At the DFT-r2SCAN level, Ta<sub>3</sub>W (space group Immm, orthorhombic) shows a shear modulus of elasticity of 79.9 GPa, an elastic modulus (E) of 215 GPa, a Poisson ratio (ν) of 0.34, a density of 17.3 g/cm³, a modulus of hydrostatic compression of 227 GPa and a universal anisotropic index of 0.12.
According to DFT-HSE06, K<sub>3</sub>TlCl<sub>4</sub> (space group I4/mmm, tetragonal) has a computed VBM–CBM gap of 4.41 eV.